Calculated properties

Q: What does r²SCAN with HSE06 band edges give for ScCo on 4H-SiC(000-1) (remark: this method failed its lab check)?
A: The electron barrier is 2.27 eV and the hole barrier is 0.87 eV.

Task: estimate the r²SCAN+rVV10 result for TaB2(0001) on a 6H SiC(0001)B substrate.
Answer: shortest distance across 2.36 Å and interface dipole -0.16 eV

Task: estimate the r²SCAN+rVV10 with HSE06 band edges result for the YScO3(100)/cubic PbTiO3(110) heterojunction.
Answer: valence offset (film less substrate) -0.85 eV and conduction offset (film less substrate) 2.75 eV

Task: estimate the r²SCAN+rVV10 with HSE06 band edges result for the LuN(100)/ZnSe(110) heterojunction.
Answer: valence offset (film less substrate) 0.38 eV and conduction offset (film less substrate) -0.90 eV

Q: What does r²SCAN with HSE06 band edges give for CoGa3 on 6H-SiC(000-1) (remark: this method failed its lab check)?
A: The electron barrier is 2.33 eV and the hole barrier is 0.58 eV.

Task: estimate the r²SCAN+rVV10 result for TiS3(001) on an AgScSe2(10-10) substrate.
Answer: work of separation 0.27 J/m², shortest distance across 3.47 Å and interface dipole -0.09 eV

Task: estimate the r²SCAN with HSE06 band edges result for ZrB12 on Ga2AsP(001) (remark: this method failed its lab check).
Answer: electron barrier 0.85 eV and hole barrier 0.96 eV

Q: What does r²SCAN+rVV10 give for BaSe(100) on a Rb2S(111) substrate?
A: The work of separation is 0.34 J/m², the shortest distance across is 3.27 Å and the interface dipole is 1.54 eV.

Task: estimate the r²SCAN+rVV10 result for ZrPtGe(001) on a Ti2AlC(0001) substrate.
Answer: work of separation 4.40 J/m², shortest distance across 2.47 Å and contact potential -0.34 eV

Task: estimate the HSE06 with spin–orbit coupling result for the In0.5Al0.125Ga0.375P–Zn0.875Mg0.125Se0.75Te0.25 heterointerface on a (110) GaAs substrate (remark: this method failed a lab check: barrier for electrons).
Answer: electron barrier from the first layer into the second -0.090 eV

Task: estimate the r2SCAN result for Hf2Au on AlGaN2(10-10).
Answer: interface energy -0.44 J/m²

Task: estimate the a dielectric-dependent hybrid with spin–orbit coupling result for the LaScO3–Ba0.5Sr0.5ZrO3 heterointerface on a (001) PrScO3 substrate.
Answer: hole barrier from the first layer into the second 0.486 eV, calculated first layer's gap 6.182 eV and calculated second layer's gap 5.599 eV

Q: What does r²SCAN with HSE06 band edges give for IrSi on AlSb(001) (remark: this method failed a lab check: a barrier's change between two contacts on one III–V crystal; this method failed a lab check: a barrier's change between two nitrides or other such compounds on Si or Ge)?
A: The electron barrier is 0.91 eV and the hole barrier is 0.67 eV.

Task: estimate the r²SCAN+rVV10 with HSE06 band edges result for Mo5Si3(110) on a Bi12GeO20(100) substrate (remark: this method failed a lab check: a barrier's change between two metals on one substrate).
Answer: hole barrier 2.46 eV

Task: estimate the r2SCAN result for crystalline Al3Hf on amorphous ZrO2 with 2 O/nm² between them (remark: a learned potential made the glass).
Answer: work function of the parted electrode 4.077 eV and unrelaxed work of separation 3.197 J/m²

Q: What does r2SCAN give for (10-11)-oriented Ti5Si3 contact on (001)-oriented silicon, with tellurium substituted for silicon at the interface (impurity sheet density 0.56×10¹⁴ cm⁻²) (remark: an idealized interface; this method failed its lab check)?
A: The shift of the electron barrier (doped less clean) is -0.01 eV.

Task: estimate the HSE06 result for P-4m2 InGaAs2(001) [zincblende (100)] on I-42d CuAlTe2(001), fit 4 (remark: not checked against measurements).
Answer: valence offset (film less substrate) -0.35 eV and conduction offset (film less substrate) -1.87 eV

Task: estimate the r²SCAN+rVV10 with HSE06 band edges result for the Se(10-10)/La2O2S(01-11) heterojunction.
Answer: valence offset (film less substrate) 0.63 eV and conduction offset (film less substrate) -1.87 eV

Q: What does r²SCAN+rVV10 give for Cu(111) on SrO-ended SrTiO3(001) (cubic perovskite structure)?
A: The spacing is 2.69 Å.

Task: estimate the HSE06 with spin–orbit coupling result for the In0.125Al0.375Ga0.5As–In0.375Al0.625As0.25P0.75 heterointerface on a (001) Al0.1875Ga0.8125As substrate.
Answer: electron barrier from the first layer into the second -0.108 eV, hole barrier from the first layer into the second 0.507 eV, calculated first layer's gap 1.679 eV and calculated second layer's gap 2.078 eV

Q: What does r2SCAN give for amorphous SiO2/largely crystalline HfO2 with an oxide layer of 75% Na and 25% Ta (remark: a learned potential made the glass)?
A: The threshold shift is -1.334 V, the added thickness is 1.985 Å and the energy per cation from its crystalline oxide is -0.975 eV.

Q: What does r2SCAN give for amorphous Mg0.6Hf0.4O1.4 on monolayer WS2 (remark: a learned potential made the glass; this method failed its lab check)?
A: The insulator density is 6.130 g/cm³ and the insulator's optical permittivity is 3.437.

Task: estimate the r²SCAN+rVV10 result for I-42d CdSnP2(101) on I-42d ZnSnP2(101), fit 3 (remark: not checked against measurements).
Answer: valence offset (film less substrate) -0.04 eV and conduction offset (film less substrate) -0.50 eV

Task: estimate the r²SCAN+rVV10 result for AgGaS2(101) on a SrS2(112) substrate.
Answer: work of separation 0.95 J/m², shortest distance across 2.34 Å and interface dipole 1.63 eV

Task: estimate the r²SCAN+rVV10 result for the interface between Co(0001) and RuO2(110) (rutile structure) (remark: this method failed its lab check).
Answer: work of separation 2.43 J/m², work of adhesion (at most twice the metal's surface energy) 2.43 J/m² and contact angle 93 degrees

Task: estimate the HSE06 with spin–orbit coupling result for Ge/Si0.40625Ge0.59375 on Si0.25Ge0.75(001).
Answer: electron barrier from the first layer into the second -0.201 eV, hole barrier from the first layer into the second 0.356 eV, calculated first layer's gap 0.704 eV and calculated second layer's gap 0.860 eV

Q: What does HSE06 with spin–orbit coupling give for In0.875Al0.125As/MgS0.5Te0.5 on MgS0.5Te0.5(110)?
A: The hole barrier from the first layer into the second is 0.947 eV, the calculated first layer's gap is 0.536 eV and the calculated second layer's gap is 2.857 eV.

Task: estimate the r²SCAN+rVV10 result for PdCoO2(0001) on a TiW(111) [bcc (111)] substrate.
Answer: work of separation 6.60 J/m², shortest distance across 1.88 Å and contact potential 4.43 eV

Task: estimate the r2SCAN result for Hf3Si2 on Si(111), with interfacial Ca.
Answer: interface energy 0.75 J/m²

Q: What does r²SCAN with HSE06 band edges give for Nb3Au on diamond(110) (remark: this method failed its lab check)?
A: The electron barrier is 4.44 eV and the hole barrier is 0.85 eV.

Q: What does r²SCAN with HSE06 band edges give for a film of Ag3Ir on a-HfO2 (remark: a learned potential made the glass; doubtful)?
A: The hole barrier is 3.699 eV.

Task: estimate the r2SCAN result for ErH2 on AlGaAs2(001).
Answer: interface energy -0.04 J/m²